## TaBe3 (R-3m)
DFT-r2SCAN results
real dielectric function ε1(633 nm): -0.23
ε″(633 nm): 20

## BaCuGe (P2_13)
DFT-r2SCAN results
Ba 5d PDOS at EF (states/eV/Ba atom): 0.39
Cu 3d PDOS at EF (states/eV/Cu atom): 0.13
Ge 4s PDOS at EF (states/eV/Ge atom): 0.014
Ge 4p PDOS at EF (states/eV/Ge atom): 0.59

## Ti2N2S (P63/mmc)
DFT-r2SCAN results
Ti 3d PDOS at EF (states/eV/Ti atom): 0.041
N 2p PDOS at EF (states/eV/N atom): 0.010
S 3p PDOS at EF (states/eV/S atom): 0.008

## TiW(PO4)3 (R3c)
r2SCAN+U results
convex hull distance ΔE_hull: 7 meV atom⁻¹
density ρ: 3.71 g cm⁻³

## CsInNpBr6 (P312)
r2SCAN+rVV10 shifted to the HSE06 gap results
calculated optical absorption onset relative to Eg: 0.01 eV
photon energy hν at the 10 per micron onset of direct absorption: 1.93 eV
ideal solar conversion efficiency of a 0.5 micron thick PV cell without phonon-assisted absorption: 14.5 %

## SrPbSiO4 (P2_12_12_1)
r2SCAN shifted to the HSE06 gap results
long-wavelength refractive index: 1.94
ε∞: 3.77
n(589 nm): 1.99
static electronic birefringence: 0.030
birefringence value (Δn) at λ = 589 nm: 0.038
reciprocal dispersive power: 30

## La3Fe2Pd2Ge4 (Immm)
DFT-r2SCAN results
average Bader volume per La atom: 21.9 Å^3
average Bader volume per Fe atom: 14.7 Å^3
average Bader volume per Pd atom: 23.4 Å^3
average Bader volume per Ge atom: 22.0 Å^3

## SrYSn6 (P4/mmm)
DFT-r2SCAN results
density of states at the Fermi level with spin-orbit coupling: 0.42 per eV per atom